First-principles data

We ran LAK on Ag₄BC₃ (P6̄m2) (remark: doubtful: it includes the strain energy of another functional's geometry) and found that its E_mix (ref. AgB and AgC, both P63/mmc) is -26.11 meV per atom. We ran SevenNet-0 (machine-learned potential) on Ag4B3C (P-6m2) (remark: doubtful: the cell and its end members may not have kept one structure) and found that its E_mix (ref. AgB and AgC, both P63/mmc) is -37.40 meV per atom.